Computed values

(110)-oriented copper with 2.8 × 10¹⁴ nitrogen atoms/cm² added to its bare surface, recoil ejection of N from the surface, nitrogen at a depth of 0.02 Å from the slab's highest atom, attached through 4 N–Cu bonds, recoiling perpendicularly outward, 0 K, 0.72 nm² cell; r2SCAN molecular dynamics (remark: not checked against measurements); estimated kinetic energy remaining in the outward motion of N once free of the surface, given a recoil of 5.247 eV: 0.06 eV; estimated kinetic energy remaining in the outward motion of N once free of the surface, given a recoil of 6.893 eV: 1.94 eV